Computed values

crystal & space group & case & method & remark & ΔE$_{f}$ [eV atom⁻¹] \\
\hline
MoReS$_{2}$Se$_{2}$ & - & 2D sheet & DFT (PBEsol) & - & -0.53 \\
Au$_{2}$Ge$_{2}$Se$_{5}$ & P-3m1 & - & DFT (r2SCAN) & doubtful: it includes the strain energy of another functional's geometry & -0.01 \\